DFT results

Within DFT (r2SCAN), tetragonal SrCs2F4 [No. 139] is found to have a volume of 23.9 Å3/atom.
Within DFT (r2SCAN), monoclinic Mo2Ba3O8 [No. 15] is found to have a bulk elastic modulus of 61 GPa.
cubic AlZnPt2 [No. 225] was studied in DFT (r2SCAN), where its E_form equals -0.81 eV/atom.
hexagonal ordered Hf0.5Zr0.5(10-13) surface [No. 187] was studied in DFT (r2SCAN), where its surface energy per unit area equals 1.98 J m⁻².